DFT results

r2SCAN predicts that Ta2ZnBa3O9 (space group P-3m1, #164) has an energy of formation of -3.11 eV/atom.